First-principles data

r²SCAN gives brannerite-type magnesium metavanadate an E_form of -2.7 eV/atom. In the lab, it shows a formation enthalpy of -2208.3 kJ/mol (298 K).
r²SCAN gives Hg2CuTi-type Ti2MnAl an E_form of -0.4 eV/atom.
r²SCAN predicts that Na3AuHf2O6 in Cm (no spin) has an E_form of -2.5 eV/atom.
r²SCAN gives MoCo3Ni3 in P63/mmc an E_form of 0.3 eV/atom.
r²SCAN gives Sc3RhB2 in Cm an E_form of -0.8 eV/atom.
r²SCAN gives Mn7Ge2Sb16 in R-3 an E_form of 0.0 eV/atom.
r²SCAN predicts that TiAg4 in I4/m has an E_form of 0.1 eV/atom.
r²SCAN+rVV10 predicts that Ba3PbPo3Te in Pm-3m has an E_form of -1.5 eV/atom.
r²SCAN predicts that Er2MoO5 in P42/m has an E_form of -3.3 eV/atom.
r²SCAN+rVV10 gives BiMoSbSe5 in P1 an E_form of -0.5 eV/atom.
r²SCAN+rVV10 predicts that TiRuS3 in Pc has an E_form of -1.1 eV/atom.
r²SCAN+U gives Mo4Tc6O27 in P-3m1 an E_form of -1.6 eV/atom.
r²SCAN+rVV10 predicts that HfRu2Te6 in Pnnm has an E_form of -0.4 eV/atom.
r²SCAN predicts that Al2WO5 in C2 has an E_form of -2.8 eV/atom.
r²SCAN+U gives AgCuFeCrO4 in P2/m an E_form of -1.4 eV/atom.
r²SCAN gives MnNiCu2Al2 in P4/mmm an E_form of -0.3 eV/atom.